Computed values

Task: estimate the rVV10 result for Hf₂ZrSSe₅ (P3m1, #156) (uniaxial [0001] strain of +1%, laterally clamped).
Answer: energy difference ΔE with respect to the unstrained lattice 0.327 meV per atom and uniaxial stress σ (positive in tension) 0.398 GPa

Q: What does DFT (PBEsol) give for WVTi₃C₅ (R3m, #160)?
A: The calculated bandgap is 0.0 eV.

Q: What does GW (G0W0@PBE) give for Ti₂PbBaO₆ (Pmm2, #25) ((010)-plane biaxial strain: +1.6%)?
A: The calculated direct gap Eg,dir is 3.928 eV.

Task: estimate the revTPSS result for Zr₂SnSr₃O₉ (Cmmm, #65) (under 12 GPa pressure).
Answer: directionally averaged hole effective mass (harmonic mean) 1.118 m0

Q: What does PET-OMAD-S+D3(BJ) (machine-learned potential) give for InGaTe2 (R3m)?
A: The softest optical mode frequency at q = 0 (negative if unstable) is 37.23 cm-1.

Q: What does WC give for TaSiC2 (P3m1)?
A: The density of states N(E) averaged over approximately EF ± 0.2 eV is 0.491 states/eV per atom and the Fermi velocity averaged over the Fermi surface is 3.309 10⁵ m/s.

Task: estimate the PBE+D4 result for Al₂NP (P3m1, #156).
Answer: heat of formation -0.5 eV atom⁻¹

Task: estimate the PBE0 result for GaAlN2 (P3m1) (+2% uniaxial strain along [0001]).
Answer: calculated bandgap 4.7 eV

Q: What does PBE0@PBE give for Ge₄SSe₂Te (Pm, #6) ((001)-plane biaxial strain: -2%)?
A: The calculated direct gap Eg,dir is 1.650 eV.

Q: What does rev-vdW-DF2 give for ReTiS₂Te₂ (P-6m2, #187) (under 1 GPa pressure)?
A: The density of states N(E) averaged over approximately EF ± 0.2 eV is 0.918 states/eV per atom.

Task: estimate the SevenNet-0 (machine-learned potential) result for HfNbRu2Mo4 (P4/mmm).
Answer: softest optical mode frequency at q = 0 (negative if unstable) 20.77 cm-1

Q: What does DFT (PBEsol) give for WTa (Cmmm, #65)?
A: The mass per unit volume is 18.36 g/cm³, the mean nearest-neighbour (NN) spacing is 2.762 Å, the lattice constant a is 3.206 Å, the lattice constant b is 4.577 Å, the cell length c is 4.498 Å and the average Ta-site bond length (8 nearest neighbors) is 2.778 Å.

Q: What does GFN1-xTB (tight binding) give for hexagonal boron nitride (+1.6% uniaxial deformation along [11-20])?
A: The energy difference ΔE with respect to the unstrained lattice is 5.527 meV per atom and the uniaxial stress σ (positive in tension) is 11.95 GPa.

Q: What does r2SCAN meta-GGA give for WNbSe₄ (Cmmm, #65) (remark: doubtful: it includes the strain energy of another functional's geometry)?
A: The heat of formation is -0.4 eV atom⁻¹.

Q: What does rigid-ion Morse (force field) give for GeSi₂O₆ (C222, #21) (+2% uniaxial deformation along [001])?
A: The volume per atom is 15 A^3/atom.

Q: What does RPBE give for YSc₂BAs₄ (Pmmm, #47) (under 5 GPa pressure)?
A: The density of states N(E) averaged over approximately EF ± 0.2 eV is 0.336 states/eV per atom.